crystal	symmetry	system	lab value	functional	remark	result
TaNaKAsO6	F-43m	-	-	r²SCAN	doubtful	hole mass (harmonic mean over directions) 1.405 m_e
SiGe2N4	P21/m	neutral Ge-site vacancy (site 1 of 2), relative to the pure elements, supercell of 28 atoms	-	MACE-MPA-0 (machine-learned potential)	-	defect formation energy 9.04 eV
AlYLuMg	F-43m	-	-	PBEsol	-	volume 23.3 Å³ per atom
Al4P3N	-	sheet	-	PBEsol	doubtful: the cell and its end members may not have kept one structure	energy of mixing from AlN and AlP as such sheets 103.7 meV/atom
Hf2SrBaO6	P4/mmm	-	-	r²SCAN	-	density 7.888 g/cm³; mean distance to the nearest neighbour 2.244 Å; lattice constant a 5.867 Å; lattice constant c 4.146 Å; mean distance from Hf to its 6 nearest neighbours 2.074 Å
PtIrSi2	P21/m	As on the Si site (6-fold site), site fraction 1/16	-	SevenNet-0 (machine-learned potential)	-	substitution energy 0.95 eV
BiSb5Se3Te6	Cm	sheet, 2-layer	-	r²SCAN+rVV10	doubtful	ionization potential 5.03 eV
NiCoGeSi	P21/m	-	-	PET-OMat-S (machine-learned potential)	-	shear modulus (Hill average) 64.58 GPa; Young's modulus (Hill average) 170.9 GPa
bismuth(III) telluride	-	Zn on the Bi site in a sheet, Zn doping level: 25%	-	r²SCAN	-	height between the outermost atoms 7.674 Å; mean distance from the doped site to its 6 nearest neighbours 3.307 Å; change in area per atom -4.421 %
MoWN2	P3m1	Mn on the Mo site, Mn doping level: 11.1%	-	PBEsol	-	density of states within about 0.4 eV of the Fermi level 0.652 states/eV per atom; spin polarisation near the Fermi level -1.72 %; net spin moment of the cell 1.029 μB; largest spin moment on one atom 1.121 μB
manganese diboride	P6/mmm	-	a = 3.007, c = 3.037 Å (AlB2 type)	PBEsol	-	lattice constant a 2.987 Å; lattice constant c 2.886 Å
In2AsSb	P3m1	(11-20) surface, 8.9 Å film	-	HSE06	-	electron affinity 3.75 eV